DFT results

(010)-oriented Al₃B₂P₄As surface (space group Cm), 7.1 Å film
functional: r2SCAN+D3(BJ)
E_vac − E_VBM: 5.59 eV

(101̄0)-oriented RhNiP surface (space group P6̄2m), 5.1 Å film
functional: DFT-PBEsol
calculated band gap: 0.00 eV

MnFeSi (space group P3m1), neutral Si-on-Fe antisite (next to 2 Mn and 6 Si), 36-atom cell, from the pure elements
functional: r2SCAN+rVV10
remark: not the ground state; doubtful
E_f: 1.54 eV

Li₂HfCl₆, Se_Cl in a sheet, 1 in 24
functional: DFT-r2SCAN
energy of substitution: 3.09 eV

Bi₄SiGeO₁₀ (space group Cm)
functional: DFT-PBEsol
formation energy from the elements: -1.72 eV/atom

Hf4O, (010) film, about 14 Å thick, with Zr for the outermost Hf
functional: DFT-HSE06
electronic density of states near the Fermi level (within about 0.2 eV): 0.518 states/eV per atom

(001)-oriented In surface (space group P4₁32), 6.0 Å film
functional: DFT-r2SCAN
mean nearest-neighbour (NN) spacing: 2.980 angstrom
slab thickness between the outermost nuclei: 4.503 angstrom
minimum nearest-neighbour distance: 2.909 angstrom

Sc6S5 (space group C2/m), neutral S interstitial, 33-atom cell, S-rich
functional: MS-PBEl
remark: doubtful: it includes the strain energy of another functional's geometry
E_f: -3.36 eV

alpha-Ti₂O₃, Hf_Ti, 1 in 16
functional: HISS
electronic density of states near the Fermi level (within about 0.4 eV): 0.060 states/eV per atom

MgSc2SnN4 (space group Pmm2), neutral Sn vacancy, 32-atom cell
functional: DFT-HSE06
calculated energy of the lowest unoccupied state relative to the highest occupied state: 0.000 eV

CrMo3C2N2 (space group P3m1), (11-20) surface, 7.0 Å film
functional: DFT-PBEsol
electronic density of states near the Fermi level (within about 0.2 eV): 0.595 states/eV per atom
spin polarization ratio near the Fermi energy: -0.61 %
maximum spin magnetic moment on a single atom: 0.950 Bohr magnetons

VCr5Pd2 (space group P-4m2)
functional: SevenNet-0 (machine-learned potential)
formation energy from the elements: 0.06 eV/atom

(101̄0)-oriented IrNi surface (space group R3̄m), 3.8 Å film
functional: DFT-r2SCAN
mean nearest-neighbour (NN) spacing: 2.508 angstrom
slab thickness between the outermost nuclei: 3.092 angstrom
minimum nearest-neighbour distance: 2.475 angstrom

La₆C₂N (space group C2/m)
functional: PET-OMAD-S (machine-learned potential)
frequency of the lowest Γ-point optical mode (negative values denote imaginary frequencies): 57.45 1/cm

Au8Cu (space group I4/mmm), neutral O interstitial, 27-atom cell, Cu-rich
functional: WC
remark: doubtful: it includes the strain energy of another functional's geometry
E_f: 0.99 eV

La₃AlO (space group Pm3̄m)
functional: DFT-PBEsol
Poisson's ratio (Hill): 0.261
longitudinal wave speed cL in a polycrystal: 4.568 km s⁻¹
speed of sound (shear waves, polycrystal): 2.598 km s⁻¹
θD from the mean sound velocity: 296.0 K